First-principles data

When Ta(HCl)(NH)Cl/ε-TaN(10-11) (N-terminated surface) is calculated with rev-vdW-DF2 (remark: some starts fell apart, so it may be short-lived), the N–H bond length in the adsorbate is 1.03 Å.
We ran rev-vdW-DF2 on Hf(NH)F adsorbed on HfN(100) exposing both Hf and N atoms and found that its N–H bond length in the adsorbate is 1.02 Å.
We ran rev-vdW-DF2 on surface-bound Mo(NH2)I4 on (001)-oriented, Mo/N-terminated beta-phase Mo2N (remark: some starts fell apart, so it may be short-lived) and found that its N–H bond length in the adsorbate is 1.03 Å.
When CHNH adsorbed on the (131) surface of C54-phase TiSi2 with mixed Si/Ti termination (lattice parameters a < b < c) is calculated with rev-vdW-DF2, the N–H bond length in the adsorbate is 1.02 Å.
When Ti(NH2)Br adsorbed on TiN(100) exposing both N and Ti atoms is calculated with rev-vdW-DF2, the N–H bond length in the adsorbate is 1.02 Å.
We ran rev-vdW-DF2 on CH2CHNH adsorbed on Al/Ni-terminated NiAl(110) and found that its N–H bond length in the adsorbate is 1.03 Å.